DFT results

formula; symmetry; system; theory; formation energy [eV]
Pd₃Ni₃Ag₂Sn₄; P2/m, No. 10; neutral missing palladium atom (14-fold site), vs. pure elements, 24 atoms/cell; DFT (r2SCAN); 0.8